First-principles data

* CuSnAsSe (R3m): SevenNet-l3i5 (machine-learned potential) incompressibility 52 GPa